ωB97M-V/SMD//B3LYP-D4 with no outer waters predicts that [Hf(C2H4NO2)2(OH)4]²⁻(aq) (pentagonal bipyramidal, singlet, ligand bound by 2 amine N and 1 carboxyl O; ligand, in any protonation state: glycinate) has a Hf–O(carboxyl) Wiberg bond index of 0.34, a WBI of the Hf–N bond to the ligand's amino group of 0.31, a min. Hf–O(hydroxo) Wiberg bond order (WBO) of 0.68 and a max. WBI(Hf–OH) of 0.71.